First-principles data

At the DFT-r2SCAN level, Ca₂ScZrAs₄ [No. 10] shows a 450 nm reflectance of 28 %, a 550 nm reflectance of 39 %, a 633 nm reflectance of 38 % and a 650 nm reflectance of 38 %.
At the DFT-r2SCAN level, ordered Hf₀.₅Zr₁.₅CSe [No. 156] shows a 450 nm reflectance of 35 %, a 550 nm reflectance of 42 %, a 633 nm reflectance of 50 % and a 650 nm reflectance of 52 %.
At the DFT-r2SCAN level, Y₂Cu₃ [No. 63] shows a 450 nm reflectance of 41 %, a 550 nm reflectance of 66 %, a 633 nm reflectance of 73 % and a 650 nm reflectance of 74 %.
At the DFT-r2SCAN level, InSe₂ [No. 63] shows a 450 nm reflectance of 37 %, a 550 nm reflectance of 32 %, a 633 nm reflectance of 32 % and a 650 nm reflectance of 32 %.
At the DFT-r2SCAN level, MgInSn2 [P4/mmm] shows a 450 nm reflectance of 85 %, a 550 nm reflectance of 82 %, a 633 nm reflectance of 83 % and a 650 nm reflectance of 83 %.
According to DFT-r2SCAN, La₂AgSn₈ [No. 123] has a 450 nm reflectance of 66 %, a 550 nm reflectance of 72 %, a 633 nm reflectance of 76 % and a 650 nm reflectance of 76 %.
According to DFT-r2SCAN, Ta₂RhPd₆ [No. 12] has a 450 nm reflectance of 56 %, a 550 nm reflectance of 56 %, a 633 nm reflectance of 57 % and a 650 nm reflectance of 57 %.
According to DFT-r2SCAN, Sr₂Ni₂In [No. 71] has a 450 nm reflectance of 55 %, a 550 nm reflectance of 53 %, a 633 nm reflectance of 56 % and a 650 nm reflectance of 56 %.
At the DFT-r2SCAN level, Y₂Ir₃Al [No. 166] shows a 450 nm reflectance of 54 %, a 550 nm reflectance of 52 %, a 633 nm reflectance of 51 % and a 650 nm reflectance of 52 %.
At the DFT-r2SCAN level, La2RhAu3Sn4 [P-4m2] shows a 450 nm reflectance of 47 %, a 550 nm reflectance of 55 %, a 633 nm reflectance of 54 % and a 650 nm reflectance of 54 %.
At the DFT-r2SCAN level, Sc2NiAg [Fm-3m] shows a 450 nm reflectance of 39 %, a 550 nm reflectance of 44 %, a 633 nm reflectance of 38 % and a 650 nm reflectance of 37 %.
At the DFT-r2SCAN level, TiAg4Zn5 [P4/mmm] shows a 450 nm reflectance of 60 %, a 550 nm reflectance of 65 %, a 633 nm reflectance of 64 % and a 650 nm reflectance of 64 %.
According to DFT-r2SCAN, HfIr₆Al₅ [No. 71] has a 450 nm reflectance of 41 %, a 550 nm reflectance of 46 %, a 633 nm reflectance of 51 % and a 650 nm reflectance of 52 %.
According to DFT-r2SCAN, cobalt diantimonide (CoSb₂) [No. 58] has a 450 nm reflectance of 55 %, a 550 nm reflectance of 55 %, a 633 nm reflectance of 52 % and a 650 nm reflectance of 51 %.
At the DFT-r2SCAN level, Mg₆AuZn [No. 139] shows a 450 nm reflectance of 87 %, a 550 nm reflectance of 85 %, a 633 nm reflectance of 86 % and a 650 nm reflectance of 87 %.
At the r2SCAN+rVV10 level, La6In2ON [Fm-3m] shows a 450 nm reflectance of 56 %, a 550 nm reflectance of 54 %, a 633 nm reflectance of 60 % and a 650 nm reflectance of 61 %.
At the DFT-r2SCAN level, V₄AlC₂P [No. 187] shows a 450 nm reflectance of 47 %, a 550 nm reflectance of 51 %, a 633 nm reflectance of 51 % and a 650 nm reflectance of 52 %.
According to DFT-r2SCAN, VNi₅Zn₂ [No. 139] has a 450 nm reflectance of 68 %, a 550 nm reflectance of 70 %, a 633 nm reflectance of 68 % and a 650 nm reflectance of 68 %.
At the DFT-r2SCAN level, Y₃PdGa₁₂ [No. 123] shows a 450 nm reflectance of 68 %, a 550 nm reflectance of 68 %, a 633 nm reflectance of 69 % and a 650 nm reflectance of 69 %.
According to r2SCAN+rVV10, PtTe2Br [C2/m] has a 450 nm reflectance of 60 %, a 550 nm reflectance of 51 %, a 633 nm reflectance of 46 % and a 650 nm reflectance of 45 %.
According to DFT-r2SCAN, Mg₂Pd₄InSn [No. 166] has a 450 nm reflectance of 24 %, a 550 nm reflectance of 50 %, a 633 nm reflectance of 78 % and a 650 nm reflectance of 82 %.
According to DFT-r2SCAN, Cu₃Al [No. 62] has a 450 nm reflectance of 41 %, a 550 nm reflectance of 73 %, a 633 nm reflectance of 82 % and a 650 nm reflectance of 82 %.
According to DFT-r2SCAN, Y₆PdAs₂Se₃ [No. 12] has a 450 nm reflectance of 26 %, a 550 nm reflectance of 23 %, a 633 nm reflectance of 23 % and a 650 nm reflectance of 25 %.
At the DFT-r2SCAN level, Zr5ZnGe3 [P63/mcm] shows a 450 nm reflectance of 45 %, a 550 nm reflectance of 50 %, a 633 nm reflectance of 49 % and a 650 nm reflectance of 49 %.
At the DFT-r2SCAN level, Sr₂Ag₃InGa₄ [No. 115] shows a 450 nm reflectance of 48 %, a 550 nm reflectance of 60 %, a 633 nm reflectance of 66 % and a 650 nm reflectance of 67 %.
According to DFT-r2SCAN, Zr3Pd4Ga4 [Immm] has a 450 nm reflectance of 51 %, a 550 nm reflectance of 56 %, a 633 nm reflectance of 59 % and a 650 nm reflectance of 59 %.
According to DFT-r2SCAN, CoPt₂ [No. 71] has a 450 nm reflectance of 64 %, a 550 nm reflectance of 67 %, a 633 nm reflectance of 71 % and a 650 nm reflectance of 72 %.
At the DFT-r2SCAN level, SrCuZnGa2 [I-4m2] shows a 450 nm reflectance of 47 %, a 550 nm reflectance of 55 %, a 633 nm reflectance of 60 % and a 650 nm reflectance of 61 %.
According to DFT-r2SCAN, Sc₂PtSn [No. 123] has a 450 nm reflectance of 46 %, a 550 nm reflectance of 52 %, a 633 nm reflectance of 56 % and a 650 nm reflectance of 57 %.
According to DFT-r2SCAN, Pd₂AgAu [No. 160] has a 450 nm reflectance of 57 %, a 550 nm reflectance of 64 %, a 633 nm reflectance of 69 % and a 650 nm reflectance of 69 %.
According to DFT-r2SCAN, Pt₂ZnGa₃ [No. 26] has a 450 nm reflectance of 53 %, a 550 nm reflectance of 53 %, a 633 nm reflectance of 52 % and a 650 nm reflectance of 53 %.
At the DFT-r2SCAN level, La2RhPdAu [P21/m] shows a 450 nm reflectance of 47 %, a 550 nm reflectance of 49 %, a 633 nm reflectance of 49 % and a 650 nm reflectance of 49 %.